First-principles data

- monoclinic CsLiCdO₂ (#12), neutral H interstitial, relative to the pure elements, supercell of 30 atoms: vdW-DF-cx (remark: doubtful: it includes the strain energy of another functional's geometry) energy of formation 0.86 eV
- (110)-oriented tetragonal Ta₅Pd surface (#123), film 7.0 angstroms in thickness: PBEsol electronic density of states near the Fermi level (within about 0.2 eV) 1.271 states/eV per atom
- tetragonal SnSi₄ (#119): HISS+SOC computed widest gap in the density of states around E_F 0.699 eV, computed energy gap between occupied and unoccupied states 0.699 eV
- orthorhombic TaMo₃Se₈ (#25), Se-site Cl (site 3 of 4), 1 out of 16: HSE06+D3(BJ) substitutional energy 0.33 eV
- antiperovskite La₃AlN (#221), Al-site Ga, 1 out of 8: r²SCAN+SOC substitutional energy -0.35 eV
- PtCu2 (I41/amd), (001) surface, 22.3 Å film: HSE12s electronic density of states near the Fermi level (within about 0.2 eV) 0.251 states/eV per atom
- monoclinic MoIr₄Cu₃Al₄ (#5), neutral vacancy on the Al sublattice (next to 5 Al, 5 Cu and 2 Ir), simulation box of 36 atoms: r2SCAN average outward movement of the atoms coordinating the defect site -0.036 Å, maximum change in position of a host atom 0.351 Å
- trigonal La₃Cu₈Zn (#156), neutral vacancy on the La sublattice (next to 12 Cu and 4 La), simulation box of 36 atoms: r²SCAN+SOC electronic density of states near the Fermi level (within about 0.4 eV) 0.513 states/eV per atom
- (001)-oriented monoclinic Pd₅AuAl₆ surface (#10), film 19.5 angstroms in thickness: r2SCAN electronic density of states near the Fermi level (within about 0.2 eV) 0.303 states/eV per atom
- ScInS3, neutral S vacancy (next to 2 In and 1 Sc) in a sheet, 20-atom cell: HSE12 (remark: doubtful) EA 4.60 eV
- tetragonal NbIr₂Rh (#123), neutral C interstitial, relative to the pure elements, supercell of 32 atoms: PBEsol energy of formation 1.38 eV
- TiMo3Ga2C2 (P3m1), neutral Ga-on-Mo antisite (site 3 of 3), 32-atom cell: r2SCAN average outward movement of the atoms coordinating the defect site 0.012 Å, maximum change in position of a host atom 0.059 Å
- tetragonal AuAgCu₂ (#123): TM electronic density of states near the Fermi level (within about 0.4 eV) 0.281 states/eV per atom
- monoclinic Cu₂CdSiS₂Se₂ (#5), Cd-site Zn, 1 out of 4: r²SCAN+D3(BJ)-ATM substitutional energy -0.07 eV
- (010)-oriented orthorhombic Sc₆NiZn₅ surface (#65), film 13.9 angstroms in thickness: HISS computed energy band gap 0.00 eV
- tetragonal MgRu₂Ge₂ (#139), Mg-site Pb, 1 out of 5: HSEsol electronic density of states near the Fermi level (within about 0.4 eV) 0.257 states/eV per atom
- monoclinic Mg₃CdSn₂O₆ (#6), neutral vacancy on the O sublattice (site 4 of 6), simulation box of 24 atoms: r²SCAN+D3(BJ) total magnetization of the cell 0.000 μ_B, maximum local spin moment 0.000 μ_B
- monoclinic TiTa₂VSi₈ (#5), neutral vacancy on the Ta sublattice, simulation box of 36 atoms: MS0 electronic density of states near the Fermi level (within about 0.4 eV) 0.363 states/eV per atom
- orthorhombic Sr₂Cu (#62), Sr-site Ba (site 1 of 2), 1 out of 16: r²SCAN+SOC electronic density of states near the Fermi level (within about 0.4 eV) 0.839 states/eV per atom
- orthorhombic silicon monotelluride (SiTe) (#36), nanosheet, 3L: HSE06+D3 mean nearest-neighbour (NN) spacing 2.445 Å, thickness d from the bottommost to the topmost atom 19.48 Å, average interlayer spacing 7.520 Å
- orthorhombic In₆GaN₇ (#44), neutral Ga self-interstitial, relative to the pure elements, supercell of 28 atoms: r²SCAN+D3(BJ)-ATM energy of formation 4.39 eV
- rhombohedral perovskite LAO, O-site Br, 1 out of 24: r2SCAN (remark: doubtful: it includes the strain energy of another functional's geometry) substitutional energy 9.29 eV
- Fe5PtPdNi3 (Amm2), (010) surface, 3.6 Å film: SOGGA net spin moment 1.79 Bohr magnetons per atom
- Mg2CdZnS4 (P3m1), neutral S vacancy (site 4 of 8), 48-atom cell: PBEsol average outward movement of the atoms coordinating the defect site -0.168 Å, maximum change in position of a host atom 0.927 Å